r2SCAN+rVV10 gives the ligand transfer F* + Si(CH3)3(NMe2) → NMe2* + SiF(CH3)3, which hands NMe2 to a top In atom (originally bonded to 6 F) on InF3 (01-12) (1.17 nm² cell) a Bader charge of the reacting In atom at the transition state of 2.12 e, a Bader charge of the reacting F atom at the transition state of -0.83 e, a Bader charge of the reacting Si atom at the transition state of 2.97 e and a Bader charge of the reacting N atom at the transition state of -1.28 e.
r2SCAN+rVV10 predicts that the reaction AsH2C(CH3)3(g) + Cl* → AsHC(CH3)3* + HCl(g) (exchange with a surface group; the molecule's H atom bonds to the surface group's Cl atom, and the rest of the molecule stays on the surface) at a surface In atom on mixed-dimer InP(001)-(2×4) surface, otherwise clean (a neighbouring P bears H, 2.77 nm² cell) (remark: charges from the smooth valence density) has a Bader charge of the reacting In atom at the transition state of 0.67 e, a Bader charge of the reacting Cl atom at the transition state of -0.49 e, a Bader charge of the reacting As atom at the transition state of 0.12 e and a Bader charge of the reacting H atom at the transition state of 0.23 e.
r2SCAN+rVV10 gives the reaction O-In(NMe2)2* + H2O → O-In(NMe2)(OH)* + HNMe2 (co-reactant's ligand exchange; following O-H* + In(NMe2)3 → O-In(NMe2)2* + HNMe2; the grafted In is bonded to one O and one OH of the surface) on hydroxylated rutile SnO2 (110) surface with terminal and bridging OH densities of 4.7 and 4.7 nm⁻² respectively (1.29 nm² cell) (remark: sensitive to the slab's thickness; the starting fragment isn't quite the equation's) a Bader charge of the reacting In atom at the transition state of 1.85 e, a Bader charge of the reacting N atom at the transition state of -1.19 e, a Bader charge of the reacting O atom at the transition state of -1.23 e and a Bader charge of the reacting H atom at the transition state of 0.56 e.
r2SCAN+rVV10 gives the reaction O-In(NMe2)2* + H2O → O-In(NMe2)(OH)* + HNMe2 (co-reactant's ligand exchange; following O-H* + In(NMe2)3 → O-In(NMe2)2* + HNMe2; the grafted In is bonded to one O and one OH of the surface) on α-cristobalite SiO2(101) at a hydroxyl coverage of 4.9 nm⁻² (one OH per silanol Si) (1.63 nm² cell) (remark: the starting surface has a lower form; charges from the smooth valence density) a Bader charge of the reacting In atom at the transition state of 1.76 e and a Bader charge of the reacting N atom at the transition state of -1.19 e.